DFT results

borophosphosilicate glass with three B and two P to 14 Si (modelled as Si28B6P4O75), one HF molecule, at one cell's bottleneck, in a ring of 8 Si, 2 B and 10 O atoms, centred 2.28 Å from the nearest atom of the undisturbed glass, closest contact H to O 1.49 Å by PBE0-D3(BJ) on r2SCAN+rVV10 geometries (remark: not checked against measurements; the glass is a bond-switching model; for the intact gas, which may also react with the glass) => Ea for permeation (highest transition state on the easiest route through the glass vs. the free gas) 0.31 eV, activation energy for diffusion, from the most stable site to the top of the easiest path through the glass 0.91 eV
Ge-doped t-Hf0.5Zr0.5O2 (P42/nmc) with 6.25% cation substitution and 1.56% of O sites vacant, the vacancies left uncompensated, stress-free, Hf15Zr15Ge2O63 SQS supercell, one configuration by r2SCAN+rVV10 (remark: the tetragonal cell is distorted, and is tetragonal only on average) => average dynamical charge of Ge, Born (transverse) 3.40 e, average dynamical charge of Hf, Born (transverse) 5.29 e, average dynamical charge of Zr, Born (transverse) 5.37 e, average dynamical charge of O, Born (transverse) -2.65 e